Calculated properties

crystal  symmetry  case  theory  remark  result
the product complex of the gas-phase ligand exchange SiCl4 + AlI3 → SiCl3I + AlClI2  -  singlet  ωB97X-D3(BJ)  -  ΔS(298 K, 1 bar) relative to separated reactants -145.6 J/(mol K); Hirshfeld charge of the first reactant fragment -0.07 e
a free-standing (010) film of 6 cation layers cut from polar orthorhombic (Pca21) Hf0.5Zr0.5O2  -  polar axis c, Hf and Zr in alternate planes, with 4 H2O taken up on each face per 27 Å² cell  r²SCAN+rVV10  not checked against measurements; some molecules are loosely bound and turn easily; sensitive to the arrangement of H; the k-mesh can miss a band edge  average bulk-based EA of the two surfaces 3.20 eV
a-Si3N4 surface bearing 4.3 NH2 groups and 4.3 NH groups per nm²  -  reaction N-H* + PCl3 → N-PCl2* + HCl, supercell area 1.16 nm², p_gas = 10 Pa  transition-state theory on HSE06-D3(BJ)//r²SCAN+rVV10  r2SCAN+rVV10 missed its lab check on sticking probabilities; its edge-sharing tetrahedra may be unusually reactive; one patch of a glass that a learned potential made; the adsorbed by-product has given its proton to another atom; the adsorbed molecule has a nearly broken bond; the slab has a lower form  log10(r_net / s⁻¹) per site at 150 °C, competing reactions neglected 4.3; log10(r_net / s⁻¹) per site at 250 °C, competing reactions neglected 4.1; log10(r_net / s⁻¹) per site at 350 °C, competing reactions neglected 3.7; log10(r_net / s⁻¹) per site at 450 °C, competing reactions neglected 3.2
pristine (-111) facet of m-HfO2  -  Cl atom (in Cl3Si; bonded to Si, and to Hf of the surface; one of 2 alike) of reacted SiCl4 (split into Cl3Si (on Hf and O) and Cl (on Hf)), surface concentration Γ = 0.76 nm⁻²  HSE06 ΔSCF on r²SCAN+rVV10 geometries  not checked against measurements; other products may be lower  Cl 2p3/2 core-level shift with respect to Si-bound Cl in gaseous SiCl4 -0.92 eV
CH3C(C)CCH adsorbed on Ru(0001)  -  -  optB88-vdW//rev-vdW-DF2  the same calculation in rev-vdW-DF2 missed its lab check  formation energy (reference species: CH4(g), H2(g)) 4.19 eV
InGaZnO4 (amorphous, quench rate = 270 K/ps)  -  O atom (bonded to 2 In and 2 Zn; 2.96 Å from the defect) at interstitial H (charge +1; as a hydroxyl; nearest metals Zn at 2.4 Å, Zn at 2.5 Å, Zn at 2.6 Å, Ga at 2.6 Å and In at 2.6 Å)  HSE06 on r²SCAN geometries  such values missed their lab check; a learned potential made the glass  ¹⁷O quadrupole coupling C_Q (eQV_zz/h) -2.18 MHz
NH2/H-terminated Si(100)-(2×1) (one of each per dimer, all NH2 on the same side of the dimer row)  -  band of the symmetric C-H stretch of CH3 bonded to Si (3 modes per cell) at the reacting site after the step N-H* + SiMe3(NMe2) → N-SiMe3* + HNMe2, lateral cell size 1.2 nm²  rev-vdW-DF2  not checked against measurements; the product may have lower forms  IR intensity per cell from the dynamic dipole normal to the surface 3.1 km/mol
polar o-HfO2 with 12.5% of the cations replaced by Al and 3.12% of the O sites left vacant as compensation  -  film orientation (111), -2% biaxial strain, Hf28Al4O62 simulation cell, one quasi-random structure  r²SCAN+rVV10  a more distorted form of the stress-free polar phase is lower  mean Born dynamical charge of Al 3.31 e; mean Born dynamical charge of Hf 5.10 e; mean Born dynamical charge of O -2.52 e
7 at.% F-doped silica glass (SiOF) modeled as Si36F8O68  -  reaction Si-F + NH3 → Si-NH2 + HF of one molecule with one Si-F bond, for one representative 1.58 Å bond, attacked Si with Si–F 1.58 Å and Si–O 1.60, 1.61 and 1.61 Å, leaving F bonded to 1 Si  transition-state theory on r²SCAN+rVV10  not checked against measurements; the glass is a bond-switching model; no tunnelling or back reaction  log10 prefactor (s⁻¹, incl. ZPE term, 25 °C) 12.9; lg k at 400 °C (rate constant k in s⁻¹, reactant molecule already beside the bond) 2.8; log10 per-bond rate (s⁻¹, equilibrated with 1 bar of gas, 400 °C) -1.2; log10 prefactor (s⁻¹, incl. ZPE term, 400 °C) 12.1; lg k at 900 °C (rate constant k in s⁻¹, reactant molecule already beside the bond) 6.5; log10 per-bond rate (s⁻¹, equilibrated with 1 bar of gas, 900 °C) 1.7
GaCuZr  P63/mmc  r2SCAN-optimized geometry  LAK + Boltzmann transport with a constant mean free path  not checked against measurements; the lattice has imaginary phonons at 295 K in one or more functionals  orbital MR (B ⊥ I, Bλ = 100 T nm, three-axis average) 1.8 %; orbital MR (B ⊥ I, Bλ = 1000 T nm, three-axis average) 37 %; three-axis-averaged longitudinal orbital magnetoresistance at Bλ = 100 T·nm 1.1 %; three-axis-averaged longitudinal orbital magnetoresistance at Bλ = 1000 T·nm 18 %
amorphous SiO2 with a methylated surface, used as a model of SiOCH, having 2.8 Si-CH3 and 1.4 OH per square nanometer  -  reaction tBuCOOH → O2CtBu* + H* (by O-H scission, opening one of the surface's Si-O bonds; tBuCOOH = pivalic acid), supercell area 1.45 nm², p_gas = 10 Pa  transition-state theory on r²SCAN+rVV10  this method missed its lab check on sticking probabilities; one patch of a glass that a learned potential made; the slab may have a lower form; with estimated vibrations  log10 of the prefactor of the reaction from the adsorbed state in s⁻¹ at 250 °C 12.1; log10[k(250 °C)/s⁻¹] for the adsorbed precursor state reacting 1.0
H2S adsorption on fluorinated bixbyite Y2O3(111), F coverage 9.3 nm⁻²  -  coverage 0.52 per nm², reacted: split into SH (on Y) and H (on O), 1 S-H bond opened  ωB97M-V//r²SCAN+rVV10  not checked against measurements; one of several forms of this termination; other products may be lower  reactive chemisorption energy, gas-phase reference (negative = exothermic) -0.89 eV
molybdenum (Mo)  Im-3m  Al_Mo  optB86b-vdW on r²SCAN geometries  not checked against measurements  solution energy of Al relative to bulk Al -0.59 eV
Zr_Mo in free-standing monolayer 2H-MoS2  -  -  HSE06  such values missed their lab check  E(+/0) - E_VBM -0.03 eV; E_CBM - E(+/0) 2.25 eV; vacuum-referenced (+1/0) charge transition level -6.40 eV; E(0/-) - E_VBM 0.88 eV; E_CBM - E(0/-) 1.35 eV; vacuum-referenced (0/-1) charge transition level -5.50 eV
hydrogen interstitial (H_i) in amorphous In-Ga oxide with In:Ga = 1:2  -  180-atom cell, configuration 1  HISS  a learned potential made the glass; not checked against measurements  thermodynamic transition level (+1/-1) below E_C (most favorable site per charge state, only hydride configurations at q = -1) -0.31 eV; E_c − E(+1/-1), lowest-energy site for each charge state 0.03 eV
a-InGaZnO (In:Ga:Zn = 3:1:1)  -  O atom (bonded to 2 In, 1 Ga and 1 Zn; 3.87 Å from the defect) at interstitial H (charge -1; as a hydroxyl; nearest metals Zn at 2.3 Å, Zn at 2.4 Å, Ga at 2.5 Å, Ga at 2.6 Å and In at 2.6 Å)  r2SCAN  not checked against measurements; a learned potential made the glass; it may ionize in a larger cell; metals trap two of the electrons, and in HSE06 such forms are almost never as stable as charge +1; without the cell's charged background, about 0.2 eV higher per unit of positive charge; with the core hole its sign may differ  O 1s BE shift (initial state only) vs. mean O BE of the defect-free film 0.81 eV; initial-state O 1s core-level binding energy shift relative to the same atom in the defect-free structure -0.10 eV
gas-phase reaction Mg(OtBu)2 + NH3 → Mg(NH2)(OtBu) + tBuOH  -  -  PBE0-D3(BJ)  -  magnitude of the imaginary frequency at the transition state 529 cm^-1; d_TS(N-H), breaking bond 1.467 Å; d_TS(Mg-O), breaking bond 1.975 Å; d_TS(O-H), forming bond 1.108 Å; d_TS(Mg-N), forming bond 2.016 Å
a-Al2O3 with a surface OH coverage of 7.2 per nm²  -  MoCl5 adsorbed on a full inhibitor layer of benzenethiol (bound by PhSH + OH* → C6H5S* + H2O; 2.7 per nm²), less one molecule per cell,, supercell area 1.11 nm², p_gas = 10 Pa  transition-state theory on HSE06-D3(BJ)//r²SCAN+rVV10  not checked against measurements; one patch of a glass that a learned potential made; the slab has a lower form; with estimated vibrations  log10(equilibrium coverage) of the molecularly adsorbed species at 400 °C, as a fraction of sites and with reactions neglected -2.2
rutile TiO2 with 1 Be for Ti and 2 F for O in 16 formula units  -  lowest arrangement found, stress-free, space group P1, the ideal rutile cell's axes a ≤ b  LDA  not checked against measurements; the rutile cell is partly reconstructed; the rutile cell can't hold a distortion that may lower it  length of lattice vector a 4.539 Å; b lattice parameter 4.592 Å; cell length c 2.915 Å; V/f.u. 30.38 Å³; maximum deviation of the cell angles from 90° 0.1 °
hydroxylated m-ZrO2(-111) (per nm²: 2.3 terminal OH, 2.3 μ-OH, 2.3 H2O)  -  band of the scissor of OH2 bonded to Zr (3 modes per cell), lateral cell size 1.3 nm²  r²SCAN+rVV10  such values missed their lab check in r2SCAN+rVV10  intensity-weighted mean harmonic frequency 1660 cm^-1; ω_harm (D in place of H) 1209 cm^-1
Ga dangling bond back-bonded to three N atoms near the Al2O3/Al0.25Ga0.75N(0001) interface  -  0.9 Å into the Al0.25Ga0.75N from interface 1, the Ga face, (0001), of Al0.25Ga0.75N against Al2O3, total charge 0, reaction: Ga• + HCl → Ga-Cl + H  r2SCAN  one path at one site in one model; the released atom ends up bonded, not free; not checked against measurements  energy of the reaction-path starting point relative to the neutral dangling bond and HCl at infinite separation 2.07 eV; apparent reaction barrier measured from the isolated neutral dangling bond and gaseous HCl 2.12 eV; energy of the reaction-path end point relative to the neutral dangling bond and HCl at infinite separation 1.50 eV; reaction energy from isolated reactants to isolated products 1.51 eV
surface reaction SiCl2I2(a) → SiClI2(a) + Cl(a) on the Si termination of hexagonal MoSi2(10-11)  -  -  harmonic transition-state theory on r²SCAN+rVV10//rev-vdW-DF2  the same calculation in rev-vdW-DF2 missed its lab check on barriers; the surface itself rearranges; an earlier saddle may be higher  log10 of the reverse rate constant in s⁻¹ at 300 °C, per site at unit coverages -2.5
cobalt (Co)  P63/mmc  free-standing 0.45 nm diameter [0001] nanowire, 6-atom repeat unit  RPBE on rescaled PBEsol geometries  not checked against measurements  per-atom excess energy E_exc vs. bulk (0 K) 1.372 eV atom⁻¹; (E − E_bulk)/A at 0 K (A the nominal surface area) 2.26 J/m^2
gaseous Ti(SiH3)(OMe)3  -  name: trimethoxo(silyl)titanium  binary-encounter-Bethe (BEB) theory on Hartree-Fock orbitals with an ωB97M-V threshold  not checked against measurements; Hartree-Fock's electronic state may differ from DFT's  electron-impact TICS at 70 eV 20.0 Å²; electron-impact TICS at 100 eV 19.8 Å²; electron-impact TICS at 200 eV 16.1 Å²; electron-impact TICS at 500 eV 9.67 Å²; electron-impact TICS at 1000 eV 5.91 Å²
adsorbate-free TiN(100)  -  ordered monolayer of the thiol C4H10S (R-SH → RS* + ½ H2, R = butyl), 3.74 molecules per square nanometre, with 1 in the computational cell  r²SCAN+rVV10 on rev-vdW-DF2 geometries  not checked against measurements  reaction energy per molecule relative to the uncoated surface and gas-phase molecules (negative = favorable) -1.58 eV; substrate workfunction (WF) before SAM deposition 2.80 eV
an extra Ru atom in amorphous sp²-bonded BN  -  Fermi level at mid-gap  r²SCAN+rVV10 on r²SCAN geometries  not checked against measurements; the glass is a bond-switching model  q of the most stable charge state 0.00 e
nickel monosilicide (NiSi)  Pnma  free-standing 0.84 nm thick (001) film, 12 atomic layers, Si termination top and bottom, bulk-truncated d_12(Si–Ni) = 0.59 Å, ordered N adatoms (5.9 nm⁻²) on the top face only  r2SCAN  -  N height above the topmost atom of the film 0.58 Å; minimum distance between adsorbed N and its nearest Si neighbor 1.77 Å; minimum distance between adsorbed N and its nearest Ni neighbor 2.09 Å
rhodium silicide (RhSi)  Pnma  exactly stoichiometric  r²SCAN + transition-state theory with r²SCAN vibrations  this method missed its lab check on diffusion in compounds; a lower path may exist  -d ln D/d(1/k_BT) at 300 °C, D being the net-transport (not tracer) diffusivity of Si along a 3.83 eV; log₁₀ of the a-axis Si diffusivity for net mass transport (not the tracer diffusivity) in cm²/s at 100 °C -52.3; log₁₀ of the a-axis Si diffusivity for net mass transport (not the tracer diffusivity) in cm²/s at 300 °C -34.2; log₁₀ of the a-axis Si diffusivity for net mass transport (not the tracer diffusivity) in cm²/s at 400 °C -29.2; pre-exponential factor of the net-transport (not tracer) diffusion coefficient of Si along a 0.3 cm²/s; activation volume ΔV* of the net-transport diffusion coefficient of Si along a (not the tracer coefficient) 1.03 atomic volumes
the gas-phase dissociative electron attachment e⁻ + HfCp(OMe) → Hf(OMe) + Cp⁻  -  -  ωB97M-V//ωB97X-D3(BJ)  not checked against measurements; spin-contaminated  thermochemical threshold at 0 K 2.53 eV
Li-Si co-doped wurtzite GaN with 12.5% Li and 25% Si on the cation sites  -  no applied stress, one SQS realization with cell contents Ga30Si12Li6N48, uniformly poled (one domain)  LDA  the same calculation in r2SCAN+rVV10 missed its lab check  d33 3.1 pm/V; d31 -1.5 pm/V; d15 -3.0 pm/V; effective piezoelectric coefficient d33,f of a clamped film along c 2.30 pm/V
amorphous In-Zn oxide (In:Zn = 1:5)  -  Zn atom (neighbours O at 1.89, 1.94 and 1.97 Å; nearest metal Zn at 3.00 Å; 2.28 Å from the defect) at an O vacancy (charge +1; the missing O was bonded to 1 In and 3 Zn; nearest metals Zn at 2.0 Å, In at 2.0 Å, Zn at 2.3 Å, Zn at 2.4 Å and Zn at 3.6 Å)  HSE06 on r²SCAN geometries  a learned potential made the glass; this form is never the stable one in HSE06  s-like net spin within the atom's PAW radius 0.006 electrons; atomic p spin population (PAW sphere) 0.010 electrons; d contribution to the atomic spin moment inside the PAW sphere 0.005 electrons
diamond (carbon)  -  Cl_i  r2SCAN  -  Bader charge on Cl for defect charge state q = +1 -0.17 e; Bader charge on Cl for defect charge state q = 0 -0.16 e; Bader charge on Cl for defect charge state q = -1 -0.22 e